DFT results

We ran optPBE-vdW on triclinic BaGa (No. 2) and found that its mean density of states in a window of roughly ±0.2 eV centred on E_F is 0.699 states/eV per atom. When tetragonal CrRh6Pt (No. 123) is calculated with DFT (PBEsol), the polycrystalline transverse sound velocity is 3.505 km s⁻¹ and the Debye temperature from elastic constants is 487.6 K.